| crystal | symmetry | system | method | remark | result |
|---|---|---|---|---|---|
| yttrium indium gallium nitride YIn₂Ga₉N₁₂ | P1 | (010)-plane biaxial strain: +3% | HSE06@PBE | - | calculated smallest direct gap 1.897 eV |
| rubidium tantalum niobium oxide Rb₃TaNb₂O₉ | Cm | - | PBE | - | calculated band gap 2.35 eV |
| manganese nickel antimonide MnNi₂Sb | P4/mmm | P4/mmm ordering, 33% unlike pairs | PBEsol | doubtful: it includes the strain energy of another functional's geometry | energy relative to the Fm-3m order 112.5 meV/atom |
| Ca₂CoAg intermetallic | P4/mmm | (001)-plane biaxial strain: -1% | revPBE | - | net moment 0.21 μB/atom |